Computed values

Crystal & Case & Theory & Remark & Atom-averaged electrostatic potential of layer 2 minus that of layer 1 (counting from the bottom) [mV] & Atom-averaged electrostatic potential of layer 3 minus that of layer 2 (counting from the bottom) [mV] & Atom-averaged electrostatic potential of layer 4 minus that of layer 3 (counting from the bottom) [mV] & Atom-averaged electrostatic potential of layer 5 minus that of layer 4 (counting from the bottom) [mV] & Atom-averaged electrostatic potential of layer 6 minus that of layer 5 (counting from the bottom) [mV] \\
\hline
6-layer WSe$_{2}$ in AbA BcB AbA CaC AbA BcB stacking & stacking written from the bottom layer up, anion sites capitalized & rev-vdW-DF2 & not checked against measurements & -40.9 & 51.8 & 52.2 & -52.4 & -62.3 \\